DFT results

* Ta5N6 (space group P63/mcm), Bi on Ta's site, the lowest of the inequivalent sites: r2SCAN Bader charge of Bi 1.77 e, magnetic moment of Bi 0 μB, relaxation volume 11.8 Å³, shortest Bi-N distance 2.28 Å
* Bi-for-Ti substitution in amorphous Ti42Si8N50, mean over sites: r2SCAN (remark: a learned potential made the glass) Bader charge of Bi 0.73 e, Bader volume of Bi 21.5 Å³, magnetic moment of Bi 0 μB, distance from Bi to its nearest atom 2.27 Å
* Bi-for-Ti substitution in amorphous Ti38B25N37, mean over sites: r2SCAN (remark: a learned potential made the glass) Bader charge of Bi 0.51 e, Bader volume of Bi 22.1 Å³, magnetic moment of Bi 0 μB, distance from Bi to its nearest atom 2.29 Å
* C1 Ti1 (space group Fm-3m, no. 225), Bi incorporated on the Ti sublattice: r2SCAN Bader charge of Bi 1.63 e, magnetic moment of Bi 0 μB, relaxation volume 10.7 Å³, shortest Bi-C distance 2.27 Å
* anatase TiO2, Bi incorporated on the Ti sublattice, charge -1, atom: Bi with 6 O at 2.17 to 2.30 Å, part of the defect: r2SCAN Bader charge of Bi (ground state) 2.10 e
* Cu (space group Fm-3m), cleavage through a sheet of Bi on Cu sites in the (111) plane, 18.09 Bi per nm² or 1 per primitive cell of the plane, neutral cell, cut between atomic planes 2.06 Å apart, with Bi in the crystal before cleaving: r2SCAN (remark: the guests by themselves already part the crystal) Bader charge of Bi 0.09 e, shortest Bi-Bi distance 2.527 Å, expansion normal to the sheet 1.69 Å
* Ge, substitutional Bi impurity paired with a substitutional C impurity, at the measured lattice, charge -1, atom: Bi with 3 Ge at 2.71 to 2.73 Å and 1 C at 2.72 Å, part of the defect: r2SCAN Bader charge of Bi (ground state) 0.32 e
* interstitially incorporated Bi in amorphous Ta50N32O18, relaxed from the largest voids, mean over sites: r2SCAN (remark: a learned potential made the glass) Bader charge of Bi (at rest) -0.27 e, Bader volume of Bi (at rest) 28.0 Å³, magnetic moment of Bi (at rest) 0 μB, distance from Bi to its nearest atom (at rest) 2.64 Å